monoclinic ordered Ba0.5Ca0.5Pt2BiSb (P21/m), 2:2 superlattice; DFT (r2SCAN); ΔE_f: -0.75 eV/atom
CaMgGeSiN4 (I-4), 1 + 1 superlattice; DFT (r2SCAN); volume per atom: 11.8 Å³/atom
tetragonal Ti2PbBaO6 (P4mm), 1:1 superlattice; DFT (LDA); volume per atom: 12.0 Å³/atom
hexagonal ordered GaTe0.5S0.5 (P63mc); r2SCAN+D3(BJ); ΔE_f: -0.54 eV/atom
hexagonal Ti2ON (P-62m), 2:2 superlattice; SevenNet-l3i5 (machine-learned potential); ΔE_f: -2.00 eV/atom
cubic SnTi3 (Pm-3n); hybrid DFT (HSE06); electronic DOS in a window of about ±0.4 eV centered on the Fermi energy: 1.175 states/eV per atom
hexagonal ordered RbZnAs0.5P0.5 (P-6m2), 1:1 superlattice; DFT-PBEsol; volume per atom: 26.6 Å³/atom
hexagonal PtAgB (P-6m2), 2:2 superlattice; HISS; electronic DOS in a window of about ±0.4 eV centered on the Fermi energy: 0.198 states/eV per atom
tetragonal ordered Co2FeAl0.5Ga0.5 (P4/mmm), 1:1 superlattice; DFT-PBEsol; incompressibility: 213 GPa
SrCaAg2P2 (P-3m1); DFT-PBEsol; G_VRH: 40.10 GPa; E_VRH: 100.3 GPa; C11: 157.8 GPa; C12: 61.89 GPa; C13: 32.78 GPa; C33: 80.01 GPa
hexagonal AlScTe2 (P-6m2), 2:2 superlattice; DFT (r2SCAN); electronic DOS in a window of about ±0.4 eV centered on the Fermi energy: 0.452 states/eV per atom
hexagonal ordered Mg0.5Cd0.5Te (P-6m2), 4:4 superlattice; DFT (r2SCAN); volume per atom: 27.4 Å³/atom
orthorhombic CoFe3 (Pmmn); DFT (r2SCAN) (remark: doubtful: it relaxed to a cell whose proportions differ from the given one's by over 8%); magnetic moment per atom: 2.53 Bohr magnetons per atom [experimental value: CoFe3 (phase not stated): saturation moment per atom 2.5 μB (approximate peak value of Fe-Co alloys near this composition)]
hexagonal Ru2BC (P-6m2), 3:3 superlattice; RPA@r2SCAN; ΔE_f: 0.13 eV/atom
tetragonal Ga2Al2Co2Mn (P4/mmm), 2:2 superlattice; DFT-PBEsol; magnetic moment per atom: 0.23 Bohr magnetons per atom
TiAlRu (Pmmm), 1 + 1 superlattice; DFT-PBEsol; volume per atom: 14.2 Å³/atom
orthorhombic Al2PtCuCo (Pmn21), 2:2 superlattice; EAM (force field) (remark: doubtful: it relaxed to a cell whose proportions differ from the given one's by over 8%); volume per atom: 13.8 Å³/atom
VMoGe4 (Cmmm), 1 + 1 superlattice; PET-MAD-S 1.6 (machine-learned potential); G_VRH: 134.7 GPa; E_VRH: 311.0 GPa; Poisson's ratio (Voigt–Reuss–Hill average): 0.154; polycrystalline longitudinal sound velocity: 6.317 km s⁻¹; transverse elastic wave velocity in the polycrystal: 4.038 km s⁻¹; elastic-constant Debye temperature T_D: 539.9 K
hexagonal HgHf2N (P63/mmc); LDA+SOC; electronic DOS in a window of about ±0.4 eV centered on the Fermi energy: 0.378 states/eV per atom
hexagonal InAu (P63/mmc); WC; electronic DOS in a window of about ±0.4 eV centered on the Fermi energy: 0.410 states/eV per atom; C12: 94.98 GPa; C13: 82.53 GPa; C44: 41.54 GPa
tetragonal RuWTa4 (P4/mmm); DFT-PBEsol; volume per atom: 16.5 Å³/atom
tetragonal MgGeSbAs (P-4), 2:2 superlattice; LC-ωPBE; calculated energy gap: 5.47 eV
monoclinic BiSbTe2Se2 (Cm), 1:1 superlattice; DFT-PBEsol; frequency of the highest optical mode at Γ in the computed cell: 199.2 cm^-1
Mn2Al4GaGe (P-3m1), 2 + 2 superlattice; DFT (r2SCAN); electronic DOS in a window of about ±0.4 eV centered on the Fermi energy: 0.417 states/eV per atom; spin polarization near the Fermi level: -13.75 %; largest on-site spin moment: 2.273 μB